{"formula": "LuNi2Si2", "sg": "I4/mmm", "xc": "PBEsol+DMFT", "long-time d-shell moment in the paramagnet (maximum over sites) [μB]": 0.071, "max. instantaneous d moment [μB]": 0.982, "m*/m_band": 1.164}
{"formula": "TiIrGe", "sg": "P-6m2", "xc": "PBEsol+DMFT", "long-time d-shell moment in the paramagnet (maximum over sites) [μB]": 0.211, "max. instantaneous d moment [μB]": 1.615, "m*/m_band": 1.169}
{"formula": "ilmenite-type TiMgO3", "case": "-4.5% uniaxial strain along [0001]", "xc": "PBEsol+DMFT", "long-time d-shell moment in the paramagnet (maximum over sites) [μB]": 0.000, "max. instantaneous d moment [μB]": 1.166}
{"formula": "Al2NiSi", "sg": "P63/mmc", "xc": "PBEsol+DMFT", "long-time d-shell moment in the paramagnet (maximum over sites) [μB]": 0.043, "max. instantaneous d moment [μB]": 0.989, "m*/m_band": 1.067}